Computed values

Formula & Symmetry & Functional & Lowest intraband plasma frequency over all polarization directions [eV] & max. eigenvalue of the ωp tensor [eV] & a-axis plasma frequency [eV] & Plasma frequency along the b axis [eV] & Plasma frequency along the c axis [eV] & rms electron velocity at the Fermi level [10⁵ m/s] \\
\hline
Ru₂Ba₃O₇ & I4/mmm & r2SCAN & 0.18 & 3.34 & 3.34 & 3.34 & 0.18 & 5.00 \\